Simulation summary

compound & case & method & remark & H(298 K) − ΣH(free reactants, 298 K) [kJ/mol] \\
\hline
reaction intermediate of NbCl$_{5}$ + BH$_{3}$ → NbHCl$_{4}$ + BH$_{2}$Cl (ligand exchange, gas phase) & singlet, with both the old and the new bonds & ωB97M-V//ωB97X-D3(BJ) & not checked against measurements & -72.6 \\
precursor complex in the gas-phase formation of Si(CH$_{3}$)$_{3}$(OSi(OH)(OSiH$_{3}$)$_{2}$) and CH$_{3}$OH from Si(CH$_{3}$)$_{3}$(OCH$_{3}$) and Si(OH)$_{2}$(OSiH$_{3}$)$_{2}$ & singlet; second reactant: a molecular model of a geminal silanol; surface modeled: silica & PBE0-D3(BJ)//ωB97X-D3(BJ) & not checked against measurements & -44.9 \\
the product complex of the gas-phase ligand exchange Nb(CH3)3Cl2 + Al(CH3)3 → Nb(CH3)4Cl + Al(CH3)2Cl & singlet & r2SCAN-D4//ωB97X-D3(BJ) & not checked against measurements & -60.2 \\
precursor complex in the gas-phase ligand metathesis of SiCl(CH$_{3}$)$_{3}$ with AlH$_{3}$ giving SiH(CH$_{3}$)$_{3}$ and AlH$_{2}$Cl & singlet & PBE0-D3(BJ)//ωB97X-D3(BJ) & not checked against measurements & -49.6 \\